monoclinic Ga2PAs (Pm) by r²SCAN -> cell length a 6.810 Å, unit cell dimension b 3.931 Å, c-axis lattice parameter 13.03 Å
cubic Mn2Sb2O7 (Fd-3m), point defect F_O (4-fold site), 1 out of 28 by r²SCAN (remark: not the ground state) -> cell length a 10.21 Å, ⟨dNN⟩ (dopant site, 4-fold coordination) 2.400 Å, relative variation of the volume per atom 1.803 %